Computed values

| crystal | symmetry | system | theory | remark | result |
|---|---|---|---|---|---|
| SiH$_8$ | I$\bar{4}$m2, No. 119 | - | G0W0+BSE | - | electron–hole binding energy of the lowest direct excitonic state 2.791 eV; energy of the first bright exciton 8.798 eV; index of refraction at 589 nm (excitons included) 1.465 |
| Sr2HfPtO6 | C2/m | at 5 GPa | HSE | doubtful | m$_h$* (harmonic average over directions) 2.424 m₀ |
| Mo₃ReS₆Te₂ | No. 44 | (010) biaxial strain, ε = +0.75% | rev-vdW-DF2 | - | average volume per atom 19.7 Å3/atom |
| Nb$_{10}$Pb$_7$ | P$\bar{3}$1m, No. 162 | - | PET-OMat-S (machine-learned potential) | - | enthalpy of formation 0.32 eV/atom |
| Ag$_3$CuSe$_2$ | R32, No. 155 | - | HSE03 | - | average volume per atom 21.6 Å3/atom |
| niobium pentafluoride | P4/n, No. 85 | at 1.5 GPa | r2SCAN+D3(BJ) | doubtful | m$_h$* (harmonic average over directions) 6.731 m₀ |
| Fe$_3$ZnCd$_2$ | P4/mmm, No. 123 | - | DFT-LDA | - | calculated electronic band gap 0.00 eV |
| C$_9$H$_8$ClNO$_3$ | P$\bar{1}$, No. 2 | at 3 GPa | DD-RSH-CAM | - | calculated electronic band gap 5.69 eV |